First-principles data

Task: estimate the r²SCAN with semicore states result for an O atom (bonded to 1 In and 2 Ga at 1.84 to 2.14 Å) in amorphous InGaZnO4 (cooled at 270 K/ps) (defect-free, quenched sample 7) (remark: such values missed their lab check; a learned potential made the glass).
Answer: ¹⁷O QCC (C_Q) 5.70 MHz